Computed values

amorphous InGaZnO4 cooled from the melt at 3 K/ps, O atom (bonded to 1 In and 2 Ga; to 2 Ga and 1 Zn without the defect; 3.61 Å from the defect) at an O vacancy holding two H (charge +2; as one H on metal and a hydroxyl; the missing O was bonded to 1 In, 1 Ga and 2 Zn; nearest metals Ga at 1.9 Å, Zn at 2.1 Å, Zn at 2.5 Å, In at 2.6 Å and Ga at 3.5 Å) / DFT-r2SCAN (remark: not checked against measurements; a learned potential made the glass; includes a lasting rearrangement of the glass; without the cell's charged background, about 0.2 eV higher per unit of positive charge; with the core hole its sign may differ) / initial-state O 1s binding-energy shift (relative to its element's mean in the defect-free film): -0.55 eV / initial-state O 1s binding-energy shift (relative to the same atom without the defect): -0.24 eV
amorphous multicomponent oxide with In, Ga and Zn cations in a mole ratio of 1:3:2, O atom (bonded to 1 In, 2 Ga and 1 Zn; 3.24 Å from the defect) at an O vacancy (charge 0; the missing O was bonded to 2 In and 1 Ga; nearest metals In at 1.6 Å, Ga at 1.9 Å, In at 2.0 Å, Ga at 3.2 Å and Ga at 3.2 Å) / DFT-r2SCAN (remark: not checked against measurements; a learned potential made the glass; with the core hole its sign may differ) / initial-state O 1s binding-energy shift (relative to its element's mean in the defect-free film): 1.06 eV / initial-state O 1s binding-energy shift (relative to the same atom without the defect): 0.08 eV
amorphous multicomponent oxide with In, Ga and Zn cations in a mole ratio of 3:1:2, O atom (neighbours In at 2.03 Å (which has 5 O), Ga at 2.08 Å (4 O), In at 2.14 Å (6 O), In at 2.19 Å (6 O); H at 2.29 Å; 2.29 Å from the defect) at interstitial H (charge -1; as H on metal; nearest metals Ga at 1.8 Å, In at 1.8 Å, Zn at 2.9 Å, In at 3.0 Å and In at 3.3 Å) / DFT-r2SCAN (remark: not checked against measurements; a learned potential made the glass; usually not the lowest form at this charge; without the cell's charged background, about 0.2 eV higher per unit of positive charge; with the core hole its sign may differ) / initial-state O 1s binding-energy shift (relative to its element's mean in the defect-free film): 0.06 eV / initial-state O 1s binding-energy shift (relative to the same atom without the defect): -0.32 eV
amorphous multicomponent oxide with In, Ga and Zn cations in a mole ratio of 2:1:2, O atom (bonded to 1 In and 3 Zn; 3.69 Å from the defect) at interstitial H (charge -1; as a hydroxyl; nearest metals Zn at 2.4 Å, In at 2.5 Å, Zn at 2.7 Å, Zn at 2.7 Å and In at 2.9 Å) / DFT-r2SCAN (remark: not checked against measurements; a learned potential made the glass; metals trap two of the electrons, and in HSE06 such forms are almost never as stable as charge +1; includes a lasting rearrangement of the glass; without the cell's charged background, about 0.2 eV higher per unit of positive charge; with the core hole its sign may differ) / initial-state O 1s binding-energy shift (relative to its element's mean in the defect-free film): -0.22 eV / initial-state O 1s binding-energy shift (relative to the same atom without the defect): 0.07 eV
In2O3 with an amorphous structure, O atom (bonded to 4 In; 3.54 Å from the defect) at interstitial H (charge -1; as a hydroxyl; nearest metals In at 2.7 Å, In at 2.7 Å, In at 2.8 Å, In at 3.0 Å and In at 3.1 Å) / DFT-r2SCAN (remark: not checked against measurements; a learned potential made the glass; it may ionize in a larger cell; metals trap two of the electrons, and in HSE06 such forms are almost never as stable as charge +1; without the cell's charged background, about 0.2 eV higher per unit of positive charge; with the core hole its sign may differ) / initial-state O 1s binding-energy shift (relative to its element's mean in the defect-free film): -0.09 eV / initial-state O 1s binding-energy shift (relative to the same atom without the defect): -0.06 eV
amorphous oxide of In and Ga in the atomic ratio 1:1, O atom (bonded to 1 In and 2 Ga; 3.79 Å from the defect) at interstitial H (charge -1; as a hydroxyl; nearest metals Ga at 2.5 Å, In at 2.7 Å, Ga at 2.8 Å, In at 3.1 Å and Ga at 3.3 Å) / DFT-r2SCAN (remark: not checked against measurements; a learned potential made the glass; it may ionize in a larger cell; metals trap two of the electrons, and in HSE06 such forms are almost never as stable as charge +1; includes a lasting rearrangement of the glass; without the cell's charged background, about 0.2 eV higher per unit of positive charge; with the core hole its sign may differ) / initial-state O 1s binding-energy shift (relative to its element's mean in the defect-free film): 0.24 eV / initial-state O 1s binding-energy shift (relative to the same atom without the defect): 0.05 eV
amorphous oxide of In and Zn in the atomic ratio 1:3, O atom (bonded to 5 Zn; 2.83 Å from the defect) at an O vacancy holding one H (charge -1; as H on metal; the missing O was bonded to 1 In and 3 Zn; nearest metals Zn at 1.9 Å, Zn at 2.0 Å, Zn at 2.1 Å, In at 2.1 Å and Zn at 3.0 Å) / DFT-r2SCAN (remark: not checked against measurements; a learned potential made the glass; it may ionize in a larger cell; metals trap two of the electrons, and in HSE06 such forms are almost never as stable as charge +1; without the cell's charged background, about 0.2 eV higher per unit of positive charge; with the core hole its sign may differ) / initial-state O 1s binding-energy shift (relative to its element's mean in the defect-free film): 0.06 eV / initial-state O 1s binding-energy shift (relative to the same atom without the defect): -0.05 eV
amorphous multicomponent oxide with In, Ga and Zn cations in a mole ratio of 2:1:1, O atom (bonded to 1 Ga and 2 Zn; to 1 In, 1 Ga and 2 Zn without the defect; 3.62 Å from the defect) at an O vacancy (charge +2; the missing O was bonded to 2 In and 1 Ga; nearest metals In at 2.2 Å, Ga at 2.7 Å, Zn at 2.7 Å, In at 2.7 Å and Zn at 3.0 Å) / DFT-r2SCAN (remark: not checked against measurements; a learned potential made the glass; without the cell's charged background, about 0.2 eV higher per unit of positive charge; with the core hole its sign may differ) / initial-state O 1s binding-energy shift (relative to its element's mean in the defect-free film): -0.05 eV / initial-state O 1s binding-energy shift (relative to the same atom without the defect): -0.01 eV
amorphous multicomponent oxide with In, Ga and Zn cations in a mole ratio of 1:1:2, O atom (bonded to 2 Ga and 1 Zn; 3.43 Å from the defect) at an O vacancy (charge 0; the missing O was bonded to 1 In and 2 Zn; nearest metals In at 1.8 Å, Zn at 1.8 Å, Zn at 2.2 Å, Zn at 2.8 Å and In at 3.4 Å) / DFT-r2SCAN (remark: not checked against measurements; a learned potential made the glass; with the core hole its sign may differ) / initial-state O 1s binding-energy shift (relative to its element's mean in the defect-free film): 0.08 eV / initial-state O 1s binding-energy shift (relative to the same atom without the defect): -0.18 eV